{"compound": "As3 La4", "space_group": "R-3m", "method": "r²SCAN+rVV10", "mean atoms-in-molecules (AIM) basin volume for La [Å³]": 29.8, "mean atoms-in-molecules (AIM) basin volume for As [Å³]": 35.7}